Computed values

a K$_2$CdSiSe$_4$(100) slab [No. 82] (d$_{slab}$ = 11.3 Å) was studied in DFT (LDA) (remark: doubtful: it includes the strain energy of another functional's geometry), where its E$_{surf}$ equals 0.31 J m-2.
Within DFT-r2SCAN, the (100) surface plane of Sr$_2$Ca$_2$Bi$_2$O (strontium calcium bismuth oxide) [No. 44] (d$_{slab}$ = 12.0 Å) is found to have an E$_{surf}$ of 0.81 J m-2.
Within rigid-ion Morse (force field), a monoclinic ZrO$_2$(001) slab (d$_{slab}$ = 5.2 Å) is found to have an E$_{surf}$ of 2.24 J m-2. As measured, ZrO2 (monoclinic, P21/c) has a mean surface energy of 3.4 J/m² (surface enthalpy, anhydrous surface, averaged over facets, calorimetry on nanoparticles).
Within PET-OMat-S (machine-learned potential), a SnGeTe$_2$(010) slab [No. 8] (d$_{slab}$ = 12.9 Å) is found to have an E$_{surf}$ of 0.21 J m-2.
The (001) surface of SnGeO4 [P21/c] (9.8 Å film) was studied in DFT-PBEsol, where its E$_{surf}$ equals 1.44 J m-2.
The (010) surface plane of TiNbSi$_4$ (titanium niobium silicide) [No. 38] (d$_{slab}$ = 3.5 Å) was studied in SevenNet-0 (machine-learned potential), where its E$_{surf}$ equals 1.68 J m-2.
The (11-20) surface of Li3Sb [P63/mmc] (4.6 Å film) was studied in PBE+D3 (remark: doubtful: it includes the strain energy of another functional's geometry), where its E$_{surf}$ equals 0.69 J m-2.
a CuAl2-type Ta$_2$Ni(101) slab (d$_{slab}$ = 9.4 Å) was studied in DFT (LDA), where its E$_{surf}$ equals 3.11 J m-2.